First-principles data

Within r2SCAN+rVV10, Cr2SnTe5 (space group P2_1/m) is found to have a crystal density of 6.52 g/cm^3, a formation energy ΔEcp relative to the most competing phases of 38 meV/atom, an atomization energy per atom of 3.26 eV/atom and a density of states at the Fermi energy of 0.44 per eV per atom.
Within r2SCAN+rVV10, TcClF3 (space group P2_1/c) is found to have a crystal density of 3.75 g/cm^3, a formation energy ΔEcp relative to the most competing phases of 22 meV/atom and an atomization energy per atom of 4.15 eV/atom.
Measurements on BaO (Fm-3m) find a cohesive energy of 233.3 kcal/mol (experimental atomization energy per formula unit). Measurements on BaO (rock salt, Fm-3m) find a density of 5.992 g/cm³ (298 K, X-ray density). barium monoxide (space group P6_222) was studied in DFT-r2SCAN, where its crystal density equals 5.61 g/cm^3, its formation energy ΔEcp relative to the most competing phases equals 106 meV/atom and its atomization energy per atom equals 5.09 eV/atom.
YThCrCoSi4 (space group Pmmn) was studied in DFT-r2SCAN, where its crystal density equals 6.46 g/cm^3, its formation energy ΔEcp relative to the most competing phases equals 3 meV/atom, its atomization energy per atom equals 5.30 eV/atom and its density of states at the Fermi energy equals 0.34 per eV per atom.
PtSnO (space group P4_2/mmc) was studied in r2SCAN+rVV10, where its crystal density equals 11.47 g/cm^3, its formation energy ΔEcp relative to the most competing phases equals 346 meV/atom, its atomization energy per atom equals 5.02 eV/atom and its density of states at the Fermi energy equals 0.22 per eV per atom.
SrNi4Si (space group C2/m) was studied in DFT-r2SCAN, where its crystal density equals 6.30 g/cm^3, its formation energy ΔEcp relative to the most competing phases equals 138 meV/atom, its atomization energy per atom equals 4.38 eV/atom and its density of states at the Fermi energy equals 0.61 per eV per atom.
Within r2SCAN+U, LaMnHfO5 (space group Cc) is found to have a crystal density of 7.78 g/cm^3, a formation energy ΔEcp relative to the most competing phases of 67 meV/atom and a density of states at the Fermi energy of 0.06 per eV per atom.
Hf3ReOs3Ir9 (space group Fm-3m) was studied in DFT-r2SCAN, where its crystal density equals 20.79 g/cm^3, its formation energy ΔEcp relative to the most competing phases equals 105 meV/atom, its atomization energy per atom equals 7.75 eV/atom and its density of states at the Fermi energy equals 0.44 per eV per atom.
PtSn3O3(O2) (space group Pc) was studied in r2SCAN+rVV10, where its crystal density equals 8.08 g/cm^3, its formation energy ΔEcp relative to the most competing phases equals 716 meV/atom, its atomization energy per atom equals 4.41 eV/atom and its density of states at the Fermi energy equals 0.07 per eV per atom.
MnInGaAlO6 (space group P3m1) was studied in DFT-r2SCAN, where its crystal density equals 5.72 g/cm^3, its formation energy ΔEcp relative to the most competing phases equals 85 meV/atom and its atomization energy per atom equals 5.16 eV/atom.
Gd2PdAuSe5 (space group P-1) was studied in r2SCAN+rVV10, where its crystal density equals 7.87 g/cm^3, its formation energy ΔEcp relative to the most competing phases equals 100 meV/atom, its atomization energy per atom equals 4.59 eV/atom and its density of states at the Fermi energy equals 0.33 per eV per atom.
RuSbO4 (space group I41md) was studied in LAK, where its crystal density equals 6.82 g/cm^3.